First-principles data

At the HSE06 level, orthorhombic VCsTeO₆ [Ima2, no. 46] shows a theoretical band gap of 3.41 eV.
According to r2SCAN, tetragonal IrSc₂ThBaGeN [P4/nmm, no. 129] has a γ (most stable face and termination) of 0.21 J m-2 and a WF of the most easily formed facet in its most stable termination of 1.51 eV.
According to HSE06, Ba2ZnWO6 [R-3m] has a theoretical lowest direct bandgap of 4.56 eV.
According to HSE06, tetragonal GaCd₂LiTe₄ [I-4, no. 82] has a heat of formation of -0.67 eV per atom.
At the r²SCAN+rVV10 level, tetragonal CoNdNaSi [P4/nmm, no. 129] shows an average surface energy γ_avg of the Wulff particle of 0.58 J m-2, an area fraction of the dominant facet family in the Wulff shape of 64 %, a flatness of the crystal's equilibrium form of 3.76, a particle elongation (Gibbs–Wulff construction) of 1, a Wadell sphericity of the Wulff polyhedron of 0.70 and a ΔEf (5 nm particle) of -0.311 eV per atom.
According to HSE06, orthorhombic Ta₂CsO₅F [Pna2₁, no. 33] has a theoretical band gap of 5.44 eV.
According to r²SCAN+rVV10, tetragonal TlS [I4/mcm] has a heat of formation of -0.33 eV per atom. In the lab, TlS (I4/mcm) shows a formation enthalpy of -52.72 kJ/mol (298 K).
According to HSE06 with spin-orbit coupling where it matters, averaged at 300 K, over all directions, Be2TeSe [Pna21] (carriers: holes) has an avg. mh* at the HSE06 level of 0.52 mₑ.
According to the study of doping limits (r²SCAN, against HSE06's band edges), monoclinic TeO₃ [P2₁/m, no. 11] has a lowest Fermi level attainable by p-type doping, referenced to the VBM of 1.33 eV.
According to r²SCAN+rVV10, monoclinic Zn₂Cd₂PSe₂I [Pc, no. 7] has a total magnetic moment per atom of 0.00 μ_B/atom.
According to r²SCAN+rVV10, the (101) tetragonal Cd₃Mg₂TeS₄ surface [I-4m2, no. 119] (remark: may be polar) has a surface energy of 0.64 J m-2.
According to r2SCAN, monoclinic TiCa₂GeO₆ [P2₁/c, no. 14] has a bulk modulus K of 199 GPa.
According to r2SCAN, the (11-26) rhombohedral La₃Ge₂ surface [R-3, no. 148] has a surface energy of 0.90 J m-2.
At the HSE06 level, rhombohedral InTlSeS [R3m, no. 160] shows a theoretical band gap of 0.83 eV.
According to r2SCAN, tetragonal Nb₄CN₄ [I4/m, no. 87] has a heat of formation of -1.02 eV per atom.
At the r2SCAN level, a dilute solid solution of copper in cubic Ti₆Sc₂N₇ [P4₃32, no. 212] shows a copper heat of solution of 3.28 eV, a heat of solution of copper at its solubility limit of 3.35 eV, a Cu solute misfit volume ΔV of 10.8 Å^3 and an enthalpy of solution at saturation relative to that from the pure element of 0.07 eV.